Computed values

rev-vdW-DF2 gives the reaction chd* → cyclo[CH2CHCHCHCHCH]* + H* on Ir(111) precovered with 6.8 Cl per nm² (1.03 nm² cell, chd: 1,3-cyclohexadiene) (remark: this method missed its lab check on clean surfaces' barriers; the barrier may be too high, as the path starts above the reactants' lowest state; the layer rearranges into a higher form than its reference, and a lower one may exist; any barrier to entering the layer is left out) a transition-state energy relative to the gas-phase reactant of -0.73 eV.
r²SCAN+rVV10//rev-vdW-DF2 gives the elementary step (CH₃)₂NNH₂* → CH₃N(CH₂)NH₂* + H* on F-covered Rh(111) with 9.9 preadsorbed F atoms per nm² (lateral cell area: 1.01 nm²) (remark: the same calculation in rev-vdW-DF2 missed its lab check on clean surfaces' barriers; any barrier to entering the layer is left out; the slab's lower magnetic state isn't used) a transition-state energy relative to the gas-phase reactant of -2.80 eV.
RPBE//rev-vdW-DF2 gives Ru(acac)2(CO)₂* → Ru(CH₃C(O)CHC(CH₂)O)(acac)(CO)₂* + H* (acac = acetylacetonate) on Ru(101̄5) with a preadsorbed NH layer of 5.9 per nm² (1.69 nm² cell, acac: acetylacetonate) (remark: the search may have missed a lower arrangement of the layer) a transition-state energy relative to the gas-phase reactant of 1.55 eV.
RPBE//rev-vdW-DF2 predicts that decomposition of adsorbed Mo(C₆H₆)₂ to adsorbed Mo(C₆H₆) and adsorbed C₆H₆ on the Mo(321) surface (remark: close to its periodic image, so may depend on the cell's size; the barrier may be too low, as DFT didn't follow the whole path; DFT didn't follow the whole path; an earlier saddle may be higher) has a transition-state energy relative to the gas-phase reactant of -2.35 eV.